Calculated properties

When the (100) face of CdAs2 in P4_12_12 (8.4-Å-thick slab) is calculated with LDA (remark: doubtful: the gap is so narrow that the bands may be crossed or inverted), the calculated band-gap energy is 0.1 eV. Experimentally, bulk CdAs2 (I4122) has a band gap of 1.0 eV (298 K).
We ran GGA-PBEsol on TiTa5Ge3 in R3 and found that its mean density of states in a window of roughly ±0.4 eV centred on EF is 0.554 states/eV per atom and its frequency of the highest optical mode at Γ in the computed cell is 278.9 cm^-1.
We ran HISS on the (11-20) surface of Sn2GeSe3 in P3m1 (6.2 Å film) (remark: doubtful: it includes the strain energy of another functional's geometry) and found that its γ_surf is 0.3 J/m^2.
We ran HSE on GdFe2B2 in I4/mmm and found that its net magnetic moment μ is 1.9 μB per atom.
We ran r²SCAN on the (100) face of K2TlPO4 in Imm2 (8.5-Å-thick slab) and found that its IP is 5.4 eV.
When ScPd5Te in P4/mmm is calculated with r2SCAN+rVV10, the mean density of states in a window of roughly ±0.4 eV centred on EF is 0.357 states/eV per atom.
When the (101) surface of Cs2IrCl4Br2 in I4/mmm (11.9 Å film) is calculated with r²SCAN, the net magnetic moment μ is 0.1 μB per atom.
When Ta4TiV3Fe4 in P2/m is calculated with r²SCAN, the average distance from V to its 6 nearest neighbors is 2.437 Å and the average distance from Ti to its 6 nearest neighbors is 2.465 Å.
When V_Ge× (site 1 of 2) in Ge2Si5C5Sn2 in R3m (pure-element reservoirs, 42-atom supercell) is calculated with GGA-PBEsol (remark: doubtful: two programs disagree under PBEsol), the formation energy E_f is -0.4 eV.
When MoWPt2 in C2/m is calculated with r²SCAN, the mean density of states in a window of roughly ±0.4 eV centred on EF is 0.590 states/eV per atom and the E_mix (ref. MoPt and WPt, both Pmma) is -2.647 meV/atom.
We ran GGA-PBEsol on HfTiFe2Ir2Ga2 in P-4m2 and found that its mean density of states in a window of roughly ±0.4 eV centred on EF is 0.327 states/eV per atom.
We ran PET-OMat-S (machine-learned potential) on Ir4AgRh2 in Amm2 and found that its compression modulus is 245 GPa.
We ran r2SCAN+SOC on In_Mg in Mg2Pd8Zn in Cmmm (1 out of 6) and found that its mean density of states in a window of roughly ±0.4 eV centred on EF is 0.684 states/eV per atom.
When Ba4GeBr4 in C2/m is calculated with PET-MAD-S 1.6 (machine-learned potential), the compression modulus is 16 GPa.
When P_Se (site 3 of 3) in TiSe3 in P2_1/m (1 out of 24) is calculated with rVV10, the mean density of states in a window of roughly ±0.4 eV centred on EF is 0.264 states/eV per atom.
We ran r²SCAN on Cu_Ni in Y2NiZn in Fm-3m (1 out of 8) and found that its lattice parameter a is 6.941 Å, its mean distance between the dopant and its 8 nearest neighbours is 3.037 Å and its relative variation of the volume per atom is 0.517 %.
When Cl_O (site 2 of 4) in IrBi3O7 in Cmcm (1 out of 28) is calculated with BEEF-vdW, the mean density of states in a window of roughly ±0.4 eV centred on EF is 0.368 states/eV per atom.
We ran HSE on Ge2SiC in Pm and found that its mean density of states in a window of roughly ±0.4 eV centred on EF is 0.042 states/eV per atom.
When Ti_Ta× in Ti6Ta2Mo in P-3 (27-atom supercell) is calculated with r²SCAN, the mean density of states in a window of roughly ±0.4 eV centred on EF is 1.038 states/eV per atom.
We ran vdW-DF-cx on v_Se× (3-fold site) in PdV2S2Se4 in C2/m (pure-element reservoirs, 27-atom supercell) (remark: doubtful: it includes the strain energy of another functional's geometry) and found that its formation energy E_f is 2.1 eV.
When Ti2VGe6 in C222 is calculated with HSE, the calculated band-gap energy is 0.0 eV.
We ran r2SCAN+rVV10 on V_Pt× in RuPtNi2Al4 in P4mm (32-atom supercell) and found that its mean density of states in a window of roughly ±0.4 eV centred on EF is 0.381 states/eV per atom.
When the (10-10) face of SrAgCu2Sb2 in P-3m1 (11.4-Å-thick slab) is calculated with PET-MAD-S 1.6 (machine-learned potential), the γ_surf is 0.8 J/m^2.
When LaYS3 in P2_1/m is calculated with PET-OMAD-S (machine-learned potential), the average volume per atom is 25 Å^3/atom.